DFT results

## single layer PbSnTe$_{2}$ of SnS type (upper: Sn and Te, lower: Pb and Te), coherent polarization switching at fixed lattice, s = path length over all atoms
r²SCAN+rVV10 results
remark: not checked against measurements
polar shift of the metal sublattice along the armchair (AC) direction at s = 0.05 Å: 0.13 Å
polar shift of the metal sublattice along the armchair (AC) direction at s = 0.1 Å: 0.09 Å
polar shift of the metal sublattice along the armchair (AC) direction at s = 0.16 Å: 0.06 Å
polar shift of the metal sublattice along the armchair (AC) direction at s = 0.23 Å: 0.00 Å
polar shift of the metal sublattice along the armchair (AC) direction at s = 0.27 Å: -0.04 Å
polar shift of the metal sublattice along the armchair (AC) direction at s = 0.31 Å: -0.07 Å